Calculated properties

Compound	System	Method	Remark	H − H(separated reactants) at 298 K [kJ mol⁻¹]
the reactant complex of the gas-phase oxidative addition Ir(acac) + HCl → IrH(acac)Cl	singlet; acac: acetylacetonate	PBE0-D3(BJ)//ωB97X-D3(BJ)	not checked against measurements	-90.7
reactant complex of the gas-phase reaction MoH2Cp2 + cyclo[OSiH2OSiH2OSiH2OSiH2] → MoH(OSiH2OSiH2OSiH2OSiH3)Cp2	singlet; second reactant: a molecular model of a siloxane ring of four Si; surface modeled: silica	r2SCAN-D4//ωB97X-D3(BJ)	not checked against measurements	-27.9
exit-channel complex of the gas-phase NbF5 + Al(CH3)2Cl → NbClF4 + Al(CH3)2F ligand exchange	singlet	PW6B95-D3(BJ)//ωB97X-D3(BJ)	not checked against measurements	-133.4
entrance-channel complex of the gas-phase Si(OCH3)3(CH2CH2CH3) + SiH3OH → Si(OCH3)2(OSiH3)(CH2CH2CH3) + CH3OH reaction	singlet; second reactant: a molecular model of a lone silanol, in its smallest model; surface modeled: silica	PW6B95-D3(BJ)//ωB97X-D3(BJ)	not checked against measurements	-31.4